First-principles data

We ran r2SCAN+rVV10//rev-vdW-DF2 on the reaction CH3N(C)CH2* → CH3NC* + CH2* on Mo(110) (remark: not checked against measurements) and found that its Δ_rE for separately adsorbed species is -1.07 eV. We ran optB88-vdW//rev-vdW-DF2 on CH2CO* dissociation to CHCO* + H* at the (111) surface of iridium (remark: not checked against measurements) and found that its Δ_rE for separately adsorbed species is -0.22 eV. When the reaction Ru(tmm)(CO)3 → Ru(tmm)(CO)2* + CO* (Ru(tmm)(CO)3 = tricarbonyl(trimethylenemethane)ruthenium) at a full inhibitor layer of C6H6 (bound by C6H6 → C6H6*; 2.5 per nm²) on clean (0001) surface of ruthenium (supercell area of 1.57 nm²) is calculated with r2SCAN+rVV10 (remark: not checked against measurements; includes a rearrangement of the surface; the inhibitors move aside, over an unknown barrier), the reaction energy from the separated reactants to the adsorbed products is -2.69 eV. We ran HSE06-D3(BJ)//r2SCAN+rVV10 on the reaction BH2* + H* → BH* + H2(g) (elimination from an adsorbed fragment; the group's H leaves with the other site's H) at the two atoms of one dimer (Si-BH2 and Si-H) on otherwise hydrogen-terminated Si(001) 2x1 surface (surface supercell of 2.36 nm²) (remark: not checked against measurements; the path's product lies well above the lowest) and found that its overall reaction energy, products separated is 2.28 eV, its ΔE_r to the adsorbed product state, prior to desorption is 2.22 eV and its energy required to desorb the gaseous product is 0.06 eV.